When the N self-interstitial in zinc blende BN (charge +1, spin 1, about D2d symmetry, nucleus: B with 4 N at 1.49 to 1.57 Å, 1.49 Å from the atom with the most spin, mean of 4 alike) is calculated with HSE06 (remark: in a test radical the isotropic part was over 25% off the all-electron value), the isotropic hyperfine parameter a for ¹¹B is 8.44 MHz and the axial part b of the boron-11 hyperfine tensor (where A∥ = a + 2b) is 4.39 MHz.